The (0001) surface of α-Ga2O3 (R-3c) (13.4 Å film) was studied in PBE, where its calculated minimum vertical band gap equals 2.811 eV. As measured, bulk Ga2O3 (α (corundum), R-3c) has a smallest direct gap of 5.3 eV.